DFT results

an O vacancy near the interface of HfO2/SiO2 on Si(110), 0.5 Å into the amorphous SiO2 from interface 1, the upper (110) face of Si against SiO2, total charge 0, reaction: Si-Si + H2O → Si-OH + H-Si
functional: HISS
remark: one path at one site in one model; not checked against measurements
energy of the initial state relative to the neutral site alone and H2O in the gas: 0.00 eV
energy of the final state relative to the neutral site alone and H2O in the gas: -0.74 eV

Sc substituting for one Ti atom at a depth of 3.1 Å in Si/Ti-terminated TiSi(210), lattice parameters b < c < a
functional: RPBE on rescaled rev-vdW-DF2 geometries
remark: the same calculation in rev-vdW-DF2 missed its lab check on pure metals
substitution energy (Sc taken from solid Sc, Ti returned to solid Ti): 0.19 eV
segregation energy (from the like site 5.1 Å deep, negative if this site is favored): -0.06 eV

wurtzite-type AlN(0001) capacitor with Ti-terminated TiN(111) electrodes at zero bias, 8 cation planes thick, rock-salt TiN strained to fit the film, abrupt single-domain model, with 1/3 N added for each outermost cation at its top interface
functional: r2SCAN+rVV10
remark: not checked against measurements
difference between the polarities in the two interfaces' mean electron barrier (polarized up minus down): -0.18 eV
energy difference between the polarities (polarized up minus down): -1.59 J/m²
voltage on the top electrode that makes both polarities equally stable (to first order): 0.58 V

amorphous oxide of Ga and Zn in the atomic ratio 1:5, Ga atom (bonded to 4 O; 3.88 Å from the defect) at interstitial H (charge -1; as a hydroxyl; nearest metals Zn at 2.5 Å, Zn at 2.5 Å, Zn at 3.3 Å, Zn at 3.4 Å and Zn at 3.6 Å)
functional: r2SCAN
remark: not checked against measurements; a learned potential made the glass; it may ionize in a larger cell; metals trap two of the electrons, and in HSE06 such forms are almost never as stable as charge +1; without the cell's charged background, about 0.2 eV higher per unit of positive charge; with the core hole its sign may differ
initial-state Ga 1s binding-energy shift (relative to its element's mean in the defect-free film): -0.26 eV
initial-state Ga 1s binding-energy shift (relative to the same atom without the defect): -0.10 eV

substitutional Mg on the Ni sublattice at the Σ5 (310)/[001] STGB in fluorite NiSi₂, A = 0.92 nm² per solute
functional: RPBE
remark: not checked against measurements; may depend strongly on the coverage; the fracture surfaces are metastable; the cut leaves faces that lie above the crystal's plain ones
Rice-Wang change in the work of separation per solute atom (negative if embrittling) (solute at its most stable site on either fracture surface): -1.25 eV

alpha-Al₂O₃ [R-3c, No. 167], fluorine atom occupying an oxygen lattice site neighboring a zirconium atom occupying an aluminum lattice site, charge +1, spin 1/2, about C1 symmetry, nucleus: Al with 5 O at 1.76 to 2.00 Å, 2.9 Å from the atom with the most spin
functional: HSE06
remark: the isotropic part lacks core polarization
principal ²⁷Al hyperfine value (smallest in size): 7.63 MHz
principal ²⁷Al hyperfine value (middle in size): 8.39 MHz
principal ²⁷Al hyperfine value (largest in size): 19.7 MHz

the gas-phase oxidative addition RhCl3 + CH3CH2I → Rh(C2H5)Cl3I
functional: PW6B95-D3(BJ)//ωB97X-D3(BJ)
remark: the same calculation in ωB97M-V missed its lab check on activation energies; a ground state's spin is unsure; backside and radical paths weren't searched
activation enthalpy at 298 K (from separated reactants, singlet path): 15.7 kJ/mol

β-Si₃N₄(0001) (6.0 OH nm⁻², 6.0 NH nm⁻²) covered with 1.3 nm⁻² of adsorbed HCl, simulation cell with a 1.50 nm² cross-section parallel to the surface
functional: r2SCAN+rVV10
remark: a rebuilt layer, which a real surface needn't reach; the starting surface has a lower form
shift of the vacuum level from the unmodified surface (against the potential deep in the slab): 0.03 eV

Hf1 O4 Zr1 [Cmmm, No. 65], rhodium atom occupying a zirconium lattice site
functional: HSE06
zero phonon line (electron capture at charge 0): 3.64 eV
relaxation energy (electron capture at charge 0): 0.87 eV
mean phonon energy (electron capture at charge 0): 80 meV
lower bound on the Huang Rhys factor (electron capture at charge 0): 10.9
classical barrier to nonradiative capture (electron capture at charge 0): 2.20 eV
emission peak if radiative (electron capture at charge 0): 2.77 eV

(101) face of α-cristobalite (SiO₂) bearing 4.9 single silanols (≡Si–OH) per square nanometre, reaction O-GaMe2* + iPrOH → O-GaMe(OiPr)* + CH4 (co-reactant's ligand exchange; following O-H* + GaMe3 → O-GaMe2* + CH4; the grafted Ga is bonded to one O and one OH of the surface), calculated in a cell of 1.63 square nanometers
functional: r2SCAN+rVV10
zero-point correction to the activation barrier (from the adsorbed state): -0.19 eV
zero-point correction to the transition-state energy (relative to the separated reactants): -0.16 eV
zero-point correction to the adsorption energy before reaction: 0.03 eV
zero-point correction to the reaction energy (from the separated reactants to the separated products): -0.05 eV

aqueous cleavage of the Si-Si bond of SiH₂-Si on an edge of a ten-atom silicon cage capped with H, as on a (100) face (a cluster model of silicon), by F⁻ with NH₄⁺, with 3 extra water molecules treated explicitly, 1 mol L⁻¹ preassembled etchant, via an associative pathway
functional: LC-ωPBE-D3(BJ)/SMD//B3LYP-D4
remark: this method missed its lab check
Gibbs energy barrier at 25 °C (largest rise from the reactants or any minimum reached first): 119.7 kJ/mol
log10 of the Eyring rate per bond in s⁻¹ (25 °C, 1 mol/L of preassociated etchant): -8.2

hexagonal CdSe, fluorine interstitial defect
functional: r2SCAN+rVV10
distance from the F atom to its nearest neighbour, Cd (charge +1): 2.23 Å